compound & space group & system & theory & static dielectric constant \\
\hline
Zn$_2$Al$_3$InO$_8$ & R$\bar{3}$m, no. 166 & - & r²SCAN+D3(BJ)-ATM & 10 \\
TaV3O10 & P1 & - & PBEsol & 38 \\
Sr$_2$ZnO$_2$ClBr & I4mm, no. 107 & - & r2SCAN & 11 \\
zircon-type lanthanum vanadate & - & external pressure of 1.5 GPa & PBEsol & 12 \\